First-principles data

| Formula | Symmetry | System | Method | Remark | Result | observed |
|---|---|---|---|---|---|---|
| Al2CuIr | Cmme, no. 67 | -0.8% uniaxial strain along [010] | HSEsol | - | calculated band-gap energy 0.00 eV | - |
| cubic perovskite CsF3Mg | - | - | HSE06 | - | crystallographic density Dx 4.766 g/cc; mean nearest-neighbour distance 2.280 Å; lattice constant a 4.210 Å; average Mg-site bond length (4 nearest neighbors) 2.105 Å | - |
| C8H5ClN4 | P-1, no. 2 | - | HSE06+D3(BJ) | - | calculated band-gap energy 3.94 eV | - |
| AlB4NP4 | R3m, no. 160 | - | MACE-MPA-0 (machine-learned potential) | - | isotropic shear modulus μ (Hill approximation) 45.57 GPa; isotropic Young's modulus in the Voigt–Reuss–Hill (VRH) scheme 124.0 GPa; C11 200.1 GPa; C12 101.7 GPa; C13 125.4 GPa; C33 254.2 GPa | - |
| C3N6Y2 | C2/m, no. 12 | -1% uniaxial strain along [010] | PBEsol | - | atomic volume 12.4 A^3/atom | - |
| S3Sb2 | R-3c, no. 167 | on the lattice of Sb2Se3 | MVS | - | calculated band-gap energy 1.59 eV | unstrained S3Sb2 (orthorhombic): band gap = 1.7 eV (0 K, approximate) |
| Pb2S3Sn | Pmmn, no. 59 | +1% biaxial strain in the (001) plane, other dimensions held | rMS-RPBEl | - | energy relative to the unstrained structure 1.876 meV per atom; avg. in-plane stress (+ = tension) 1.173 GPa | - |
| Cr3Rh4 | I4/mmm, no. 139 | +1.5% biaxial strain in the (001) plane | PBEsol | - | D(E) averaged from about 0.2 eV below to about 0.2 eV above EF 1.051 states/eV per atom; avg. in-plane stress (+ = tension) 6.005 GPa | - |
| LaO2 | Fm-3m, no. 225 | - | PBEsol+D3(BJ) | doubtful: a missing or small moment may come from starting with too little spin, or none | D(E) averaged from about 0.2 eV below to about 0.2 eV above EF 1.887 states/eV per atom; average Fermi velocity 1.644 10⁵ m/s | - |
| n-decane (C10H22) | - | at 0.5 GPa | BEEF-vdW | doubtful | direction-averaged hole mass mh (harmonic mean) 1.664 m_e | - |
| Al2TiO5 | Pnnm | at 20 GPa | DD-PBE0 | - | calculated Eg^dir 6.803 eV | - |
| K2ZnSe2 | Ibam | on the lattice of K2MnSe2 | PBEsol | - | Debye temperature (elastic) 188.4 K | - |
| N3OTaY2 | Immm, no. 71 | at 5 GPa | r2SCAN | - | calculated band-gap energy 0.52 eV | - |
| CoO | F-43m, no. 216 | spins tetrahedral | rVV10 | - | largest on-site spin moment 2.018 μ_B | CoO (NaCl type): ordered moment = 3.8 μB (for Co, low temperature, type 2 structure, moment 11.5 deg from [001], neutron diffraction) |
| Cu5Si | Amm2, no. 38 | - | r2SCAN | - | atomic volume 11.6 A^3/atom | - |
| Ag3CuSe6Si2 | P1, no. 1 | at 6 GPa | r2SCAN | - | calculated Eg^dir 0.838 eV | - |